Computed values

According to r2SCAN+rVV10, bis(cyclopentadienyl)ruthenium adsorbed on amorphous WO3 with 4.1 OH per nm² (a model of tungsten's native oxide) (1.46 nm² cell) (remark: one patch of a glass that a learned potential made) has a shortest distance from the molecule's Ru to the surface's H of 2.39 Å and a net Bader charge of the adsorbed molecule of 0.15 e. At the r2SCAN+rVV10 level, (1-ethyl-1,4-cyclohexadiene)(ethylbenzene)ruthenium adsorbed on β-Si3N4(0001) with 6.0 OH/nm² and 6.0 NH/nm² (1.50 nm² surface unit cell) (remark: the slab has a lower form) shows a shortest distance from the molecule's Ru to the surface's H of 2.47 Å, an elongation of the molecule's most stretched Ru-C bond on adsorption of 4 % and a net Bader charge of the adsorbed molecule of 0.08 e.